PBE0-D3(BJ)//ωB97X-D3(BJ) predicts that gaseous W(OMe) (name: methoxotungsten) (remark: a ground state's spin is unsure) has an electronic energy of the S = 5/2 state relative to the S = 3/2 state of -0.22 eV.